Simulation summary

At the r2SCAN+rVV10 level, trigonal W$_{3}$MoTe$_{2}$Se$_{6}$ in P3m1, no. 156 shows a conduction-band density-of-states effective mass of 1.3 m0, a 300 K effective density of conduction-band states N$_{C}$ of 3.9e+19 per cm³, an energy separation to the next conduction band of 0.26 eV, an effective mass (holes) of 0.91 m0, a valence-band density-of-states effective mass of 1.9 m0 and a N$_{v}$ at 300 K of 6.5e+19 per cm³.
At the r2SCAN+rVV10 level, orthorhombic magnesium chloride diammoniate in Imma, no. 74 shows an elastic constant C$_{44}$ of 16.2 GPa, an elastic constant C$_{55}$ of 15.2 GPa and an elastic constant C$_{66}$ of 9.4 GPa.
At the r2SCAN+U level, orthorhombic Ba$_{2}$Nd$_{2}$Fe$_{4}$O$_{11}$ in Cmmm, no. 65 (remark: 4f levels left out) shows a hull distance of 2 meV/atom, a ρ of 6.57 g/cm^3 and a total magnetic moment μ$_{tot}$ excluding 4f electrons of 0.00 μB per formula unit.
At the r²SCAN level, tetragonal Ca$_{2}$NiRuGe$_{2}$ in P$\bar{4}$m2, no. 115 shows an intensity reflection coefficient at 450 nm of 40 %, an intensity reflection coefficient at 550 nm of 45 %, an intensity reflection coefficient at 633 nm of 50 % and an intensity reflection coefficient at 650 nm of 51 %.
At the HSE level, orthorhombic ZnBeSe$_{2}$ in Pmn2$_{1}$, no. 31 shows a calculated band gap of 3.4 eV.
According to r²SCAN, tetragonal Ti$_{2}$NbSb in P4/mmm, no. 123 has a cell volume per atom of 18 A^3/atom.
According to r²SCAN, ZrCuGa in P-6m2 has a Cu–Ga nearest-neighbor distance of 2.44 Å, a Zr–Cu nearest-neighbor distance of 2.76 Å and a Zr–Ga nearest-neighbor distance of 2.84 Å.
At the r2SCAN+rVV10 level, La3InSb in Fmmm shows a size of the Sb NMR quadrupolar coupling C$_{Q}$ of 67.7 MHz and a highest Sb NQR frequency of 20.0 MHz.
At the r²SCAN level, tetragonal Mg$_{3}$HfZr$_{12}$ in P4/mmm, no. 123 shows an unscreened Drude plasma frequency ħω_p of 2.46 eV, a lowest principal unscreened plasma frequency of 2.06 eV, an energy of the lowest-lying plasmon of 15.88 eV, a LSPR quality factor −ε′/ε″ (λ = 633 nm) of 0.27, a fraction of incident sunlight absorbed by an opaque specimen of 36 % and a visible transmittance T$_{vis}$ at a film thickness of 10 nm of 23 %.
According to HSE, tetragonal SZO in P4/mbm, no. 127 has a calculated smallest direct band-gap energy E$_{g}$,dir of 5.06 eV and a calculated band gap in the presence of spin-orbit coupling of 4.79 eV.
At the r2SCAN+rVV10 level, monoclinic CsPbCdCl$_{5}$ in C2/c, no. 15 shows a band center ε_4d − E$_{VBM}$ of occupied Cd states of -7.39 eV, a per-atom electron population of the occupied Cl(3p) states of 5.6 and a band center ε_3p − E$_{VBM}$ of occupied Cl states of -1.91 eV.
At the r²SCAN level, monoclinic Pd$_{2}$Pt$_{2}$Au$_{3}$ in C2/m, no. 12 shows a distance between nearest palladium atoms of 2.76 Å, a distance between nearest platinum atoms of 2.79 Å and a distance between nearest gold atoms of 2.80 Å.